DFT results

| compound | symmetry | method | result | experiment |
|---|---|---|---|---|
| akimotoite (magnesium metasilicate) | - | PBEsol | c33 352.2 GPa; c44 102.8 GPa; ν (Hill average) 0.242; vL (polycrystal) 9.901 km s⁻¹; vt (polycrystal) 5.773 km s⁻¹; Debye characteristic temperature from elastic data 922.2 K | C33 382 GPa (ilmenite structure, 298 K), C44 106 GPa (ilmenite, single crystal), Poisson's ratio 0.24 (akimotoite), longitudinal speed of sound 10.1 km/s (akimotoite), transverse speed of sound 5.89 km/s (ilmenite, 298 K, isotropic average from elastic moduli), Debye temperature 943 K (ilmenite, from elastic constants, from room-temperature mean sound velocity) |
| cubic VFeSb | F-43m, No. 216 | LDA (VWN) | calculated smallest direct gap 0.944 eV | - |